Simulation summary

When Pd3In2 (P-3m1, trigonal) is calculated with GGA-PBEsol, the density of states within about 0.2 eV of the Fermi level is 0.473 states/eV per atom.
We ran GGA-PBEsol on Nb3W3Mo2 (Cmm2, orthorhombic) (+3% uniaxial strain along [100]) and found that its density of states within about 0.2 eV of the Fermi level is 0.585 states/eV per atom, its energy relative to the unstrained cell is 14.41 meV/atom and its uniaxial stress, positive in tension is 9.358 GPa.
When Hf2PtGe (P21/m, monoclinic) (+1% biaxial strain in the (001) plane) is calculated with GGA-PBEsol, the density of states within about 0.2 eV of the Fermi level is 0.654 states/eV per atom, the energy relative to the unstrained cell is 2.388 meV/atom and the mean in-plane stress, positive in tension is 1.934 GPa.
We ran r²SCAN on Ni3Sb4 (C2/m, monoclinic) and found that its density of states within about 0.2 eV of the Fermi level is 0.468 states/eV per atom.